Q: What does PET-MAD-S 1.6 (machine-learned potential) give for a neutral Si vacancy defect (Vac<sub>Si</sub>) (next to 1 C) in monoclinic Si<sub>3</sub>CGe<sub>2</sub> (Cm) (30-atom simulation cell, with respect to the elemental phases)?
A: The formation energy is 2.14 eV.

Task: estimate the PBE result for a neutral Sb-on-Ge antisite (site 1 of 2) in Ge2Sb2Te5 (Cm) (36-atom cell, from the pure elements).
Answer: formation energy 0.04 eV

Task: estimate the PBE result for a neutral S vacancy defect (Vac<sub>S</sub>) in a sheet of niobium sulfide (NbS<sub>2</sub>) (36-atom supercell, S-rich conditions).
Answer: formation energy 1.55 eV

Q: What does PBE give for neutral Se on the Ge site (Se<sub>Ge</sub>) in tetragonal BaLiAgGeSe<sub>4</sub> (I-4) (32-atom simulation cell, with respect to the elemental phases) (remark: doubtful: it includes the strain energy of another functional's geometry)?
A: The formation energy is 2.23 eV.

Q: What does BLYP give for a neutral O vacancy (site 3 of 4) in Hf2TiSiO8 (Cmm2) (24-atom cell, from the pure elements) (remark: doubtful: it includes the strain energy of another functional's geometry)?
A: The formation energy is 5.77 eV.

Q: What does PBEsol give for a neutral P vacancy defect (Vac<sub>P</sub>) in tetragonal lithium iron phosphide (LiFeP) (P4/nmm) (24-atom simulation cell, with respect to the elemental phases) (remark: doubtful)?
A: The formation energy is 4.08 eV.

Task: estimate the MS2 result for a neutral Si vacancy defect (Vac<sub>Si</sub>) (site 1 of 2) in trigonal NbSi<sub>2</sub>C<sub>3</sub> (P3m1) (24-atom simulation cell, with respect to the elemental phases) (remark: doubtful: it includes the strain energy of another functional's geometry).
Answer: formation energy 5.57 eV

Task: estimate the rSCAN result for a neutral S vacancy defect (Vac<sub>S</sub>) (site 2 of 3) in triclinic ordered K<sub>1.5</sub>Na<sub>1.5</sub>BS<sub>3</sub> (P-1) (28-atom simulation cell, with respect to the elemental phases) (remark: doubtful: it includes the strain energy of another functional's geometry).
Answer: formation energy 4.10 eV

Q: What does r2SCAN give for a neutral Al vacancy defect (Vac<sub>Al</sub>) in tetragonal thorium aluminum carbide (ThAl<sub>4</sub>C<sub>4</sub>) (I4/m) (27-atom simulation cell, with respect to the elemental phases)?
A: The formation energy is 6.25 eV.

Q: What does PBE+D3(BJ) give for a neutral Zn vacancy defect (Vac<sub>Zn</sub>) in wurtzite ZnTe (biaxially strained by +1% in the (0001) plane, supercell of 36 atoms, zinc-rich) (remark: doubtful: it includes the strain energy of another functional's geometry)?
A: The formation energy is 2.48 eV.

Task: estimate the rVV10 result for a neutral H vacancy (site 2 of 2) in LaYH6O6 (P-6) (28-atom cell, from the pure elements) (remark: doubtful: it includes the strain energy of another functional's geometry).
Answer: formation energy 2.63 eV

Task: estimate the LDA result for the neutral As self-interstitial (As<sub>i</sub>) in trigonal ordered In<sub>0.5</sub>Ga<sub>0.5</sub>As (P3m1) (36-atom simulation cell, with respect to the elemental phases) (remark: doubtful: it includes the strain energy of another functional's geometry).
Answer: formation energy 1.98 eV

Task: estimate the PBEsol result for a neutral H interstitial defect (H<sub>i</sub>) in half-Heusler LaPtBi (24-atom simulation cell, with respect to the elemental phases) (remark: doubtful).
Answer: formation energy 0.57 eV

Q: What does PBEsol give for a neutral Se vacancy defect (Vac<sub>Se</sub>) in cubic ordered CdSe<sub>0.75</sub>S<sub>0.25</sub> (Pm-3m) (32-atom simulation cell, with respect to the elemental phases) (remark: doubtful: it includes the strain energy of another functional's geometry)?
A: The formation energy is 1.98 eV.

Task: estimate the MACE-MPA-0 (machine-learned potential) result for a neutral C vacancy defect (Vac<sub>C</sub>) (next to 6 Ta) in cubic tantalum titanium carbide (Ta<sub>3</sub>TiC<sub>4</sub>) (Pm-3m) (32-atom simulation cell, with respect to the elemental phases).
Answer: formation energy 0.61 eV

Q: What does PBE+D3(BJ) give for the neutral Se self-interstitial (Se<sub>i</sub>) in trigonal ordered Hf<sub>0.5</sub>Zr<sub>0.5</sub>S<sub>1.5</sub>Se<sub>0.5</sub> (P3m1) (24-atom simulation cell, with respect to the elemental phases)?
A: The formation energy is 1.84 eV.

Task: estimate the PBEsol result for a neutral Cd vacancy defect (Vac<sub>Cd</sub>) (site 6 of 6) in trigonal Cd<sub>6</sub>S<sub>5</sub>Se (P3m1) (36-atom simulation cell, with respect to the elemental phases).
Answer: formation energy 3.32 eV

Q: What does PET-MAD-S 1.6 (machine-learned potential) give for a neutral Al-on-V antisite (5-fold site) in AlVC2 (P3m1) (32-atom cell, from the pure elements)?
A: The formation energy is 1.35 eV.

Task: estimate the PBEsol result for a neutral O vacancy defect (Vac<sub>O</sub>) (site 7 of 8) in triclinic ordered ZnGa<sub>0.5</sub>Al<sub>1.5</sub>O<sub>4</sub> (P1) (28-atom simulation cell, with respect to the elemental phases).
Answer: formation energy 4.09 eV

Task: estimate the rev-vdW-DF2 result for a neutral Mo vacancy defect (Vac<sub>Mo</sub>) in orthorhombic Nb-Mo compound NbMo (Cmmm) (32-atom supercell, Mo-rich conditions) (remark: doubtful: it includes the strain energy of another functional's geometry).
Answer: formation energy 3.77 eV

Q: What does r2SCAN+SOC give for a neutral Hf vacancy defect (Vac<sub>Hf</sub>) in trigonal HfMoCN (P3m1) (36-atom simulation cell, with respect to the elemental phases) (remark: doubtful: it includes the strain energy of another functional's geometry)?
A: The formation energy is 2.56 eV.

Q: What does r2SCAN give for a neutral O vacancy (site 4 of 4) in Mg3Zn5O8 (Imm2) (32-atom cell, from the pure elements)?
A: The formation energy is 4.63 eV.

Task: estimate the LDA result for a neutral O vacancy defect (Vac<sub>O</sub>) (next to 2 Cd, 1 Mg and 1 Sn) in monoclinic magnesium cadmium tin oxide (Mg<sub>2</sub>CdSnO<sub>4</sub>) (Pm) (32-atom simulation cell, with respect to the elemental phases) (remark: doubtful: it includes the strain energy of another functional's geometry).
Answer: formation energy 4.17 eV

Task: estimate the PET-MAD-S 1.6 (machine-learned potential) result for a neutral S vacancy defect (Vac<sub>S</sub>) in ε-In<sub>2</sub>S<sub>3</sub> (30-atom supercell, In-rich conditions).
Answer: formation energy 1.22 eV